Simulation summary

| Crystal | Space group | System | Theory | Remark | Result |
|---|---|---|---|---|---|
| InSiS<sub>3</sub> | P-31m | two-dimensional (2D) nanosheet, 2L | rev-vdW-DF2 | - | CBM depth below vacuum 4.92 eV |
| RaO | Fm-3m | (110) surface, 16.0 Å film | PET-MAD-S 1.6 (machine-learned potential) | - | specific surface energy 0.47 J/m^2 |
| SrAu2In | P63/mmc | (10-10) surface, 8.3 Å film | r2SCAN | - | specific surface energy 0.86 J/m^2 |
| EuAl2Ge2 | P-3m1 | (11-20) surface, 6.3 Å film | PBEsol | - | E<sub>vac</sub> − E<sub>F</sub> 3.92 eV |
| ZrPd2Cu | Pmmn | (100) surface, 9.1 Å film | r2SCAN+SOC | doubtful: it includes the strain energy of another functional's geometry | specific surface energy 1.68 J/m^2 |
| In<sub>5</sub>AsSb<sub>4</sub> (11-20) surface | R-3m | t<sub>film</sub> = 6.3 Å | rev-vdW-DF2 | doubtful: it includes the strain energy of another functional's geometry | specific surface energy 0.52 J/m^2 |
| Y4SiSeS2 | P2/m | - | PET-OMat-S (machine-learned potential) | - | Voigt–Reuss–Hill shear modulus 45.90 GPa; Hill Young's modulus E<sub>H</sub> 114.7 GPa; isotropic Poisson ratio (VRH) 0.250 |
| IrSiTe (0 1 0) surface | P2<sub>1</sub>/c | t<sub>film</sub> = 12.5 Å | HSE06 | - | specific surface energy 1.55 J/m^2 |